Calculated properties

compound & space group & system & functional & remark & result \\
\hline
Ti-doped tetragonal Hf0.75Zr0.25O2 (P42/nmc) with 3.12% of the cation sites substituted & - & σ = 0, single SQS configuration, Hf23Zr8TiO64 & r2SCAN+rVV10 & - & density (ρ) 9.272 g/cm3; effective infrared-active mode frequency 164 cm^-1 \\
amorphous Ru36Al54O10 & - & melt-quenched & PBEsol & its elements have begun to separate, so it may depend on the cell's size; a learned potential made the glass & mass density (ρm) 6.22 g/cm3 \\
solid Hg(C9H18NS2)2 (C9H18NS2 has SMILES CC(C)CN(CC(C)C)C(=S)[S-]) & - & molecular solid, C2/c, 4 f.u. per primitive cell & rev-vdW-DF2 & - & D_calc 1.669 g/cm3; cell edge length parallel to the unique axis 13.489 Å \\
P42/nmc tetragonal Hf0.75Zr0.25O2, Ca on 3.12% of cation sites, compensating O vacancies on 1.56% of O sites & - & σ = 0, single SQS configuration, Hf23Zr8CaO63 & r2SCAN+rVV10 & - & density (ρ) 9.194 g/cm3; effective infrared-active mode frequency 172 cm^-1 \\
nickel silicide (NiSi) & Pnma & titanium atoms randomly occupying nickel lattice sites, concentration 24% on the nickel sublattice, 12.0 per 100 sites overall & PBEsol & the lattice partly rebuilt itself on relaxing; a cell changed shape, which a film might not allow & D_calc 5.50 g/cm3; volume change relative to the perfect crystal with the same number of lattice sites (uncertainty at least 0.5 percentage points) 7.3 % \\
W & Im-3m & randomly placed V atoms on W sites, 6.0 per 100 lattice sites & PBEsol & - & D_calc 19.0 g/cm3; volume change relative to the perfect crystal with the same number of lattice sites (uncertainty at least 0.5 percentage points) -1.1 % \\
solid Fe(C8H7)(C5H5) (C8H7 has SMILES CC#Cc1ccc[cH-]1) & - & molecular solid, P-1, 4 f.u. per primitive cell & rev-vdW-DF2 & - & D_calc 1.525 g/cm3; lowest zone-centre optical phonon wavenumber 23 cm^-1 \\
anion-substituted t-phase HfO2 (P42/nmc) with 3.12% N and 3.12% H on anion sites & - & Hf32O60N2H2 supercell, zero stress & r2SCAN+rVV10 & - & density (ρ) 10.571 g/cm3; effective infrared-active mode frequency 148 cm^-1 \\